Task: estimate the r2SCAN+rVV10 result for the reaction SiMe3(NHSiMe3) → hmds* + H* (by N-H scission, opening one of the surface's Si-O bonds; SiMe3(NHSiMe3) = hexamethyldisilazane) on amorphous SiO2 with 4.1 OH per nm² (1.45 nm² cell) (remark: one patch of a glass that a learned potential made; the slab has a lower form).
Answer: H–O separation at the saddle point for the bond that forms 1.34 Å, N–Si separation at the saddle point for the bond that forms 1.81 Å, dTS(N–H) of the bond cleaved in the reaction 1.15 Å, dTS(O–Si) of the bond cleaved in the reaction 2.37 Å and lower bound on ν_imag of the transition state 373 cm^-1